DFT results

r2SCAN-D4//ωB97X-D3(BJ) gives the gas-phase ion-pair formation e⁻ + BH2Ph → BHPh⁺ + H⁻ + e⁻ (remark: not checked against measurements) a thermochemical threshold energy at 0 K of 10.19 eV. r2SCAN-D4//ωB97X-D3(BJ) predicts that the gas-phase ion-pair formation e⁻ + MoSF → MoS⁺ + F⁻ + e⁻ (remark: not checked against measurements) has a thermochemical threshold energy at 0 K of 9.84 eV. ωB97M-V//ωB97X-D3(BJ) gives the gas-phase dissociative electron attachment e⁻ + n-C6H14 → CH3CH2CHCH2CH2CH3 + H⁻ (parent molecule: hexane) (remark: not checked against measurements) a thermochemical threshold energy at 0 K of 3.41 eV. B2GP-PLYP-D3(BJ)//ωB97X-D3(BJ) predicts that the gas-phase electron-impact dissociative ionization Sn(O2CH)2 + e⁻ → O2CH⁺ (rearranged) + Sn(O2CH) + 2e⁻ (remark: not checked against measurements) has a thermochemical threshold energy at 0 K of 11.76 eV. r2SCAN-D4//ωB97X-D3(BJ) gives the reaction RuOCl3(g) + e⁻ → RuCl3⁺(g) + O⁻(g) + e⁻ (remark: not checked against measurements) a thermochemical threshold energy at 0 K of 12.27 eV. PBE0-D3(BJ)//ωB97X-D3(BJ) predicts that the gas-phase electron-impact dissociative ionization AuCl(CO) + e⁻ → Cl⁺ + Au(CO) + 2e⁻ (remark: not checked against measurements) has a thermochemical threshold energy at 0 K of 17.59 eV. r2SCAN-D4//ωB97X-D3(BJ) predicts that dissociative electron attachment to gas-phase SiH2Cl2 yielding SiHCl2⁻ + H (remark: not checked against measurements) has a thermochemical threshold energy at 0 K of 1.54 eV. PBE0-D3(BJ)//ωB97X-D3(BJ) gives the gas-phase dissociative ionization e⁻ + AlHPh → AlPh⁺ + H + 2 e⁻ (remark: not checked against measurements) a thermochemical threshold energy at 0 K of 9.43 eV. PBE0-D3(BJ)//ωB97X-D3(BJ) gives the production of OAc⁻ plus Mg(OAc) by dissociative attachment of a free electron to vapor-phase Mg(OAc)2 (remark: not checked against measurements) a thermochemical threshold energy at 0 K of 2.26 eV. ωB97M-V//ωB97X-D3(BJ) predicts that dissociative electron ionisation of isolated WCl5(NCO) (products: WCl5, NCO⁺, 2 e⁻) (remark: not checked against measurements; far from the other functionals) has a thermochemical threshold energy at 0 K of 14.00 eV. r2SCAN-D4//ωB97X-D3(BJ) predicts that the gas-phase dissociative ionization e⁻ + WOF4(NHMe2) → WF4(NHMe2) + O⁺ + 2 e⁻ (remark: not checked against measurements) has a thermochemical threshold energy at 0 K of 21.36 eV. r2SCAN-D4//ωB97X-D3(BJ) gives the reaction NiHCl(g) + e⁻ → NiCl⁺(g) + H(g) + 2e⁻ (remark: not checked against measurements) a thermochemical threshold energy at 0 K of 11.53 eV. r2SCAN-D4//ωB97X-D3(BJ) predicts that the gas-phase ion-pair formation e⁻ + B(O)Me → BO⁻ + CH3⁺ + e⁻ (remark: not checked against measurements) has a thermochemical threshold energy at 0 K of 12.44 eV. PBE0-D3(BJ)//ωB97X-D3(BJ) predicts that the gas-phase dissociative electron attachment e⁻ + Nb(NtBu)(NEt2)2 → Nb(NEt2)2⁻ + NtBu (remark: not checked against measurements; the double hybrid and the other functionals disagree) has a thermochemical threshold energy at 0 K of 5.03 eV. PBE0-D3(BJ)//ωB97X-D3(BJ) gives the gas-phase dissociative electron attachment e⁻ + ZnEt2(NHMe2) → ZnEt(NHMe2)⁻ (as loosely held pieces) + C2H5 (remark: not checked against measurements) a thermochemical threshold energy at 0 K of 2.14 eV. ωB97M-V//ωB97X-D3(BJ) predicts that the gas-phase dissociative ionization e⁻ + BOF → BF + O⁺ + 2 e⁻ (remark: not checked against measurements; unsure, as CCSD(T) disagrees) has a thermochemical threshold energy at 0 K of 21.14 eV. PBE0-D3(BJ)//ωB97X-D3(BJ) gives dissociative electron attachment to gas-phase GeOCl yielding O⁻ and GeCl (remark: not checked against measurements) a thermochemical threshold energy at 0 K of 2.61 eV. ωB97M-V//ωB97X-D3(BJ) predicts that the gas-phase dissociative electron attachment e⁻ + TaMeCl4 → TaMeCl3⁻ + Cl (remark: not checked against measurements; a ground state's spin is unsure) has a thermochemical threshold energy at 0 K of 2.29 eV. r2SCAN-D4//ωB97X-D3(BJ) gives the gas-phase dissociative electron attachment e⁻ + TaCl5(PMe3) → TaCl4(PMe3) + Cl⁻ (remark: not checked against measurements) a thermochemical threshold energy at 0 K of 0.28 eV. B2GP-PLYP-D3(BJ)//ωB97X-D3(BJ) predicts that the gas-phase dissociative ionization e⁻ + SeMe(SH) → Se(SH) + CH3⁺ + 2 e⁻ (remark: not checked against measurements) has a thermochemical threshold energy at 0 K of 12.08 eV. ωB97M-V//ωB97X-D3(BJ) gives the gas-phase dissociative electron attachment e⁻ + GaMe2(NMe3) → GaMe2⁻ + NMe3 (remark: not checked against measurements) a thermochemical threshold energy at 0 K of -0.25 eV. r2SCAN-D4//ωB97X-D3(BJ) gives the gas-phase ion-pair formation e⁻ + tBuSH → CH3C(CH2)(CH3)SH⁺ (rearranged) + H⁻ + e⁻ (parent molecule: tert-butanethiol) (remark: not checked against measurements) a thermochemical threshold energy at 0 K of 9.61 eV. B2GP-PLYP-D3(BJ)//ωB97X-D3(BJ) predicts that the gas-phase ion-pair formation e⁻ + InMe2(OH) → InMe2⁺ + OH⁻ + e⁻ (remark: not checked against measurements) has a thermochemical threshold energy at 0 K of 8.02 eV. B2GP-PLYP-D3(BJ)//ωB97X-D3(BJ) gives the gas-phase dissociative electron attachment e⁻ + GaEtCl2 → GaEtCl⁻ + Cl (remark: not checked against measurements) a thermochemical threshold energy at 0 K of 2.53 eV.